crystal & space group & method & result \\
\hline
beta-Cu2HgI4 & I-42m & r²SCAN+rVV10 & bulk-to-shear modulus ratio 2.55; longitudinal sound velocity 2.47 km s⁻¹; shear-wave speed cs 1.25 km s⁻¹; average elastic wave velocity vm 1.40 km s⁻¹; Debye characteristic temperature 131 K; glass limit of κ_lat 0.27 W/mK \\
MgMn2O8 & P-3m1 & r²SCAN+rVV10 shifted to the HSE06 gap & direct absorption edge (α = 1 μm⁻¹) 2.86 eV; theoretical blueshift of the absorption onset from the bandgap 0.12 eV; direct absorption edge (α = 10 μm⁻¹) 2.90 eV; direct optical absorption coefficient α at λ = 589 nm 0.00 per μm; photovoltaic efficiency limit of a 0.5 μm film from direct optical transitions 6.1 % \\
Al2PdSr & Cmcm & r2SCAN meta-GGA & ρλ product along the least favorable axis 22.4 ×10⁻¹⁶ Ω m² \\
As3La8NTe4 & R-3m & r²SCAN+rVV10 & Re(ε) at 633 nm 7.2; ε″(633 nm) 2.4 \\
Tl3CeY2Te6 & C2/m & r²SCAN+rVV10 & electric field gradient (EFG) Vzz at yttrium nuclei -0.33 ×10²¹ V/m²; η of the EFG at Y 0.73 \\
AgPtRhO4 & Imma & r2SCAN meta-GGA & NN Pt–O separation 2.04 Å; NN Rh–O separation 2.05 Å; NN Ag–O separation 2.24 Å \\
Ag3Cl6Mn & P2_1/c & r²SCAN+U & m(Mn) 4.35 Bohr magnetons \\
Br6K2Ta & P2_1/c & HSE06 hybrid DFT & largest unsigned sphere-projected magnetic moment among tantalum sites 0.61 Bohr magnetons \\
La2IrGa3 & Cm & r2SCAN meta-GGA & elastic constant C11 92.5 GPa; elastic constant C12 62.1 GPa; elastic constant C13 47.6 GPa; elastic constant C22 139 GPa; elastic constant C23 66.1 GPa; elastic constant C33 119 GPa \\
AgLa2OP2 & C2/m & r2SCAN meta-GGA & hole mass along the b-axis 0.28 m0; effective hole mass along a direction tilted 12° from the normal to the a–b plane 0.58 m0; effective hole mass along a direction 12° from the a axis 4.8 m0 \\
RbNaTcF6 & P-31c & r2SCAN meta-GGA & formation energy -2.8 eV/atom \\
Ag2NiO3 & P-3m1 & r²SCAN+U & mean Bader effective charge QB of Ag 0.84 e; mean Bader effective charge QB of Ni 1.35 e; mean Bader effective charge QB of O -1.01 e \\
La3NZn & R-3c & r²SCAN+rVV10 & Re(ε) at 633 nm -2.1; ε″(633 nm) 18 \\
B2Hf2Ru5Zr & P4/mbm & r2SCAN meta-GGA & NN Ru–B separation 2.21 Å; NN Zr–Ru separation 2.70 Å; NN Hf–B separation 2.72 Å \\
Al3La9O2 & P-3m1 & r2SCAN meta-GGA & spectral extent of optical hyperbolicity 0.00 eV; interband ε2 averaged over 800–2500 nm 30 \\
LaNiSi3 & I4mm & r2SCAN meta-GGA & ωp 4.56 eV; Fermi-surface rms average of vF 8.10 ×10⁵ m/s; product of resistivity and mean free path 20.1 ×10⁻¹⁶ Ω m²; lowest Drude plasma frequency 2.47 eV; maximum Drude plasma frequency 5.31 eV; ρ0λ along the best axis 15.4 ×10⁻¹⁶ Ω m² \\
NiPd4 & I4/mmm & r2SCAN meta-GGA & unscreened Drude ħω_p 6.20 eV; minimum unscreened plasma energy over polarizations 5.52 eV; lowest plasmon energy ħω_pl 7.80 eV; LSPR quality factor −ε′/ε″ (λ = 633 nm) 0.88; total solar absorptance of an opaque surface 25 %; visible transmittance T_vis at a film thickness of 10 nm 23 % \\
FePt6Rh2 & P4_2/mnm & r2SCAN meta-GGA & magnitude of the Fe spin magnetic moment with spin-orbit coupling 3.50 Bohr magnetons; magnitude of the Rh spin magnetic moment with spin-orbit coupling 0.49 Bohr magnetons; magnitude of the Pt spin magnetic moment with spin-orbit coupling 0.20 Bohr magnetons; net spin moment μS from a spin-orbit calculation 5.48 μB per formula unit \\
BCl5Sc2Y2 & C2/m & r2SCAN meta-GGA & colour parameter L* 60; CIE 1976 a* coordinate 1; CIELAB yellow-blue coordinate b* 9; metric chroma C*ab 9 \\
B2CeRu2 & Fddd & r2SCAN meta-GGA & 450 nm reflectance 51 %; 550 nm reflectance 51 %; 633 nm reflectance 53 %; 650 nm reflectance 53 % \\
La2NiIr4Si3 & P-4m2 & r2SCAN meta-GGA & bulk modulus B 176 GPa \\
As2PSc3 & P-3m1 & r2SCAN meta-GGA & mean Bader effective charge QB of Sc 1.69 e; mean Bader effective charge QB of As -1.66 e; mean Bader effective charge QB of P -1.75 e \\
Pb2HgNpO6 & R3 & r2SCAN meta-GGA & magnitude of the Np spin magnetic moment with spin-orbit coupling 0.96 Bohr magnetons \\
LaSn3Ti & P6_3/mmc & r2SCAN meta-GGA & volume-specific absorption cross-section σ_abs/V of a small sphere in H₂O (400–700 nm) 12 μm²/μm³; volume-specific absorption cross-section σ_abs/V of a small sphere in H₂O (700–1350 nm) 4.1 μm²/μm³ \\